Computed values

Calculations on the (001) face of CuZr2N2S2 in P2/m with DFT (PBEsol) yield a surface energy per unit area of 0.33 J/m².
Calculations on the (001) face of Cr3Au2Si6 in Immm (non-spin-polarized) with DFT (r2SCAN) yield a surface energy per unit area of 1.05 J/m².